First-principles data

Within r2SCAN, Sc8Ru2In (Imm2, orthorhombic) is found to have a size of the In NMR quadrupolar coupling C_Q of 83.7 MHz and a highest pure quadrupole resonance frequency of indium of 13.2 MHz.
Fr2Cu3NiF10 (P-1, triclinic) was studied in r2SCAN+U, where its absolute value of the spin moment μ_S at the Cu site (SOC included) equals 0.75 Bohr magnetons, its absolute value of the spin moment μ_S at the Ni site (SOC included) equals 1.72 Bohr magnetons and its spin contribution to the total magnetic moment with SOC equals 0.99 μB per formula unit.
CaGdAlO4 (I4mm) was studied in r2SCAN, where its m_e* in the ab plane equals 0.81 m0 and its electron effective mass along c equals 1.2 m0.
BaSr2CaPd (P4/mmm, tetragonal) was studied in r2SCAN, where its D(E_F) equals 0.65 per eV per atom.